{"compound": "SiC", "space_group": "No. 186", "system": "O_Si at a single Shockley stacking fault (1SSF) of type (3,1) on (0001), 4H structure, stacking in Zhdanov notation toward the Si-polar face, net charge 0, ΔE = E(site) − E(bulk h site)", "method": "r2SCAN (VASP)", "remark": "not checked against measurements", "site energy (0.9 Å from the fault's middle towards the anion face, in cubic stacking) [eV]": 0.012, "site energy (1.6 Å from the fault's middle towards the cation face, in hexagonal stacking) [eV]": -0.008, "site energy (3.5 Å from the fault's middle towards the anion face, in cubic stacking) [eV]": 0.018, "site energy (4.1 Å from the fault's middle towards the cation face, in hexagonal stacking) [eV]": -0.013, "site energy (13.5 Å from the fault's middle towards the anion face, in cubic stacking) [eV]": 0.032}
{"compound": "rutile SnO2", "system": "defect pair of a substitutional antimony impurity at the tin site and a vacancy on the tin sublattice (SbSn–VSn), charge -2, spin 1/2, about C1 symmetry, nucleus: Sb with 6 O at 1.88 to 2.07 Å, part of the defect, 5.11 Å from the atom with the most spin", "method": "hybrid DFT (HSE06)", "remark": "not fully relaxed; the isotropic part lacks core polarization", "isotropic ¹²¹Sb hyperfine coupling a [MHz]": -0.81, "axial ¹²¹Sb hyperfine coupling b (A∥ = a + 2b) [MHz]": 0.15}
{"compound": "N dangling bond (backed by two Si) with S in place of the N near the interface of Si2N2O on Si(001)", "system": "0.4 Å deep in a-Si2N2O, measured from interface 1", "method": "TASK", "remark": "one site in one model; one charge is only metastable; the defect moves or rebonds away from this site; the same calculation in HSE06 missed its lab check", "transition level above valence band of Si (+2/0) [eV]": -0.51}
{"compound": "gaseous ZrMe4", "system": "name: tetramethylzirconium", "method": "binary-encounter-Bethe (BEB) theory on G0W0 levels//ωB97X-D3(BJ)", "remark": "not checked against measurements", "total electron-impact ionization cross section at 70 eV [Å²]": 19.2, "total electron-impact ionization cross section at 100 eV [Å²]": 18.4, "total electron-impact ionization cross section at 200 eV [Å²]": 14.2, "total electron-impact ionization cross section at 500 eV [Å²]": 8.16, "total electron-impact ionization cross section at 1000 eV [Å²]": 4.91}
{"compound": "bixbyite Sc2O3", "system": "defect pair of a substitutional aluminum impurity at the scandium site and a substitutional zirconium impurity at the scandium site (AlSc–ZrSc), q = +1, Sc sites with Sc–O = 2.12 Å (×6) and Sc–O = 2.08–2.16 Å (×6), respectively", "method": "DFT (r2SCAN)", "Bader charge of O (one atom 0.8 Å from the defect's centre) [e]": -1.44, "Bader charge of O (one atom 2.4 Å from the defect's centre) [e]": -1.46, "Bader charge of O (mean over 2 atoms 2.5 Å from the defect's centre) [e]": -1.38, "Bader charge of O (one atom 2.6 Å from the defect's centre) [e]": -1.46, "Bader charge of O (one atom 2.8 Å from the defect's centre) [e]": -1.45, "Bader charge of O (one atom 2.9 Å from the defect's centre) [e]": -1.38}
{"compound": "reaction Al(N(CH3)2)Cl* → AlCl* + N(CH3)2* on Al/Cu-terminated η2-CuAl(001) (axes b < c < a)", "method": "harmonic transition-state theory on r2SCAN+rVV10//rev-vdW-DF2", "remark": "the same calculation in rev-vdW-DF2 missed its lab check on barriers", "log10 of the forward rate constant in s⁻¹ (200 °C)": -2.3, "log10 of the forward rate constant in s⁻¹ (300 °C)": 0.6, "log10 of the forward rate constant in s⁻¹ (400 °C)": 2.7, "log10 of the backward rate constant in s⁻¹ (300 °C, per site at unit coverages)": 7.6}
{"compound": "a free-standing (101) film of 5 cation layers cut from tetragonal (P42/nmc) Hf0.5Zr0.5O2", "system": "indexed on a 3.6 × 3.6 × 5.2 Å cell, Hf and Zr in alternate planes, with 1 HCl taken up on each face per 45 Å² cell", "method": "r2SCAN+rVV10", "remark": "not checked against measurements; the bare film is only metastable", "energy change from the bare film (per HCl taken up, negative if favorable) [eV]": -2.151}
{"compound": "SiO2 on Si0.5Ge0.5(001) strained to Si", "system": "Si dangling bond (backed by two Si and one Ge, a model of the Pb1 centre) near the interface, 1.0 Å into the Si0.5Ge0.5 from interface 1, total charge 0, reaction: Si• + H2O → Si-OH + H", "method": "r2SCAN+rVV10", "remark": "one path at one site in one model; the released atom ends up bonded, not free; an end point may not be fully relaxed; not checked against measurements", "forward barrier [eV]": 1.74}
{"compound": "encounter complex for gas-phase conversion of SnCl2 and In(CH3)3 into Sn(CH3)Cl and In(CH3)2Cl by ligand exchange", "system": "S = 0", "method": "PW6B95-D3(BJ)//ωB97X-D3(BJ)", "remark": "not checked against measurements", "enthalpy at 298 K relative to the separated reactants [kJ/mol]": -16.0}
{"compound": "zinc-blende CdS", "space_group": "No. 216", "system": "silver interstitial defect (Ag_i)", "method": "DFT (r2SCAN)", "Bader charge of the Ag atom (defect charge +1) [e]": 0.34}
{"compound": "clean Ir(111)", "system": "band of the antisymmetric C-H stretch of CH3 bonded to Pt (6 modes per cell) at the reacting site after the step Pt(MeCp)Me3 → C9H15Pt* + H* (Pt(MeCp)Me3 dissociates at a C-H bond of the ring's methyl), cell area 1.0 nm²", "method": "DFT (PBEsol)", "remark": "not checked against measurements; the product may have lower forms", "infrared intensity (per cell, field normal to the surface) [km/mol]": 34}
{"compound": "amorphous In-Ga-Zn oxide (In:Ga:Zn = 2:1:3)", "system": "O atom (neighbours Zn at 1.89 Å (which has 5 O), Ga at 1.92 Å (4 O), Zn at 1.97 Å (4 O), In at 2.45 Å (6 O); 3.93 Å from the defect) at an O vacancy (charge +2; the missing O was bonded to 2 In, 1 Ga and 1 Zn; nearest metals In at 2.2 Å, Ga at 2.3 Å, In at 2.3 Å, Zn at 2.9 Å and Zn at 3.4 Å)", "method": "LAK with a full core hole on r2SCAN geometries", "remark": "such values missed their lab check; a learned potential made the glass; includes a lasting rearrangement of the glass", "shift of the onset of the O K-edge absorption (relative to the same atom without the defect) [eV]": -0.04, "shift of the centroid of the O K-edge absorption (relative to the same atom without the defect) [eV]": 0.13}